We ran r²SCAN+rVV10 on Cs2AsSe2 in C2/m and found that its computed electronic band gap is 1.73 eV.
We ran r²SCAN+U on BiCoGeO₅ in Pbam and found that its B0 is 184 GPa.